1. GeSi5N8 (I-4), +1.6% biaxial strain in the (001) plane, other dimensions held: HSE06@PBE theoretical energy band gap 4.95 eV
2. Cd2HgSSe2 (I-4m2, tetragonal): r²SCAN elastic constant C13 48.22 GPa, elastic constant C33 63.80 GPa, elastic constant C44 22.46 GPa, isotropic Poisson ratio (VRH) 0.371, polycrystalline P-wave velocity 3.482 km s⁻¹, isotropic aggregate VS 1.575 km s⁻¹